DFT results

crystal  space group  system  functional  remark  result
MgCd3O4  P-43m, #215  -  DD-r2SCANH  -  theoretical direct band gap 2.436 eV
PbSiTe3  P-31m  -  r2SCAN+rVV10  -  theoretical band-gap energy 0.00 eV
NaDyS2  R-3m, #166  -  r2SCAN+SOC  -  total magnetic moment per atom 1.24 μB per atom
Pt4AgTiCu4  Pmmm  -4.5% biaxial strain in the (100) plane  PBEsol  -  D(E) averaged from about 0.2 eV below to about 0.2 eV above E_F 0.412 states/eV per atom; energy difference ΔE with respect to the unstrained lattice 44.93 meV/atom; avg. in-plane stress (+ = tension) -10.98 GPa
Cr3N2  R-3m, #166  -2.4% axial strain in the [1-100] direction  PBEsol  -  average volume per atom 8.5 Å^3/atom
Ge3S2Se4  P-3m1, #164  -  HSE12s  doubtful  theoretical direct band gap 0.865 eV
Hf2Ta2CN3  Pmmm, #47  -  HSE06  -  D(E) averaged from about 0.2 eV below to about 0.2 eV above E_F 0.282 states/eV per atom
Ba2PdCu  R3m  -  r2SCAN  -  D(E) averaged from about 0.2 eV below to about 0.2 eV above E_F 0.841 states/eV per atom; Fermi-surface average of v_F 3.569 10⁵ m/s; ħω_p (directional average) 3.434 eV; intraband plasma frequency ω_p (E ∥ ab) 3.579 eV; free-carrier plasma energy in the c direction 3.124 eV; direction-averaged ρλ 18.30 10⁻¹⁶ Ω m²
MoW3S12  P4, #75  -  r2SCAN+D3(BJ)  -  E_f -0.49 eV atom⁻¹
LiZrPtIn  F-43m, #216  +2% (001) biaxial strain  MACE-MPA-0 (machine-learned potential)  -  energy difference ΔE with respect to the unstrained lattice 7.321 meV/atom; avg. in-plane stress (+ = tension) 3.345 GPa
YZn2Ga2  I4/mmm, #139  P = 1.5 GPa  r2SCAN  without LO-TO splitting  highest phonon wavenumber at q = 0 (without LO–TO splitting) 264 cm-1
Ag3CuNi2Sn2  Amm2  -  SevenNet-0 (machine-learned potential)  -  isotropic shear modulus μ (Hill approximation) 16.68 GPa; modulus of elasticity (Hill average) 47.07 GPa; polycrystalline Poisson's ratio ν (Hill average) 0.410; longitudinal sound velocity v_l (polycrystalline) 3.425 km s⁻¹; v_t (polycrystal) 1.335 km s⁻¹; elastic-constant Debye temperature T_D 177.2 K